{"formula": "Nb3Tc (111) surface", "sg": "P4/mmm", "xc": "r2SCAN", "surface formation energy [J/m2]": 2.82}
{"formula": "NiAl7Ru8O32", "sg": "P-1", "xc": "r2SCAN", "highest magnetic moment on any atom [Bohr magnetons]": 1.40, "spontaneous magnetization [T]": 0.00}
{"formula": "LuBi3Ta12O36 (001) surface", "sg": "Cm", "xc": "r2SCAN", "surface formation energy [J/m2]": 1.16}
{"formula": "Ho2Ti2O7 pyrochlore", "xc": "r2SCAN", "E_b (hydrogenic donor) [meV]": 0.57, "effective Bohr radius of a hydrogenic donor [Å]": 61.4}
{"formula": "MnFe3P2", "sg": "Pm", "xc": "r2SCAN", "remark": "the magnetic order is undecided", "net magnetic moment μ [Bohr magnetons per atom]": 1.36}
{"formula": "Zr3GaC2", "sg": "P63/mmc", "case": "dilute limit of Mo doping", "xc": "r2SCAN", "dissolution energy of molybdenum [eV]": 0.34, "solution enthalpy ΔH_sol of Mo at the solid solubility limit [eV]": 0.41, "volume change per Mo solute atom [Å^3]": -8.7}
{"formula": "AlSiTe3", "sg": "P-31m", "xc": "HSE06", "calculated direct band gap [eV]": 1.98, "mass density [g cm⁻³]": 4.61, "formation energy ΔE_cp relative to the most competing phases [meV per atom]": 4}
{"formula": "Y7Cu2Te2", "sg": "Imm2", "xc": "HSE06", "remark": "the magnetic order is undecided", "highest magnetic moment on any atom [Bohr magnetons]": 0.13, "spontaneous magnetization [T]": 0.00, "energy advantage of parallel spin alignment over the best alternative arrangement [meV per magnetic atom]": 0.0}